Calculated properties

Crystal & Symmetry & System & Method & Remark & Result \\
\hline
SrAu2Ag2 & I4/mmm & - & DFT-PBEsol & - & volume 21.8 Å³/atom \\
Ta$_{3}$W$_{3}$Mo & #8 & Re$_{W}$ (site 1 of 3), on 1 of 12 sublattice sites & DFT (LDA) & doubtful: it includes the strain energy of another functional's geometry & substitution energy -0.30 eV \\
Cd5ZnSe6 & P31m & (10-10) surface, 19.1 Å film & EV93 & - & electron affinity 3.74 eV \\
PtNi5Al6 & Cmmm & neutral Ni vacancy (site 3 of 3), 36-atom cell, from the pure elements & DFT-r2SCAN & - & formation energy 0.88 eV \\
Ni5AuAgIn5 & Cm & Pt substituting for Ni (site 1 of 3), 1 in 15 & DFT-r2SCAN & - & density of states within about 0.4 eV of the Fermi level 0.452 states/eV per atom \\
Pd$_{2}$Au$_{8}$Ag(001) slab & #12 & 12.3-Å-thick slab & DFT-HSE06 & - & work function 4.84 eV \\
HfZr$_{2}$NbN$_{4}$(11$\bar{2}$0) slab & #166 & 6.4-Å-thick slab & DFT-HSE06 & - & work function 2.96 eV \\
SrRu$_{2}$SiP(100) slab & #107 & 6.2-Å-thick slab & HSEsol & - & work function 3.93 eV \\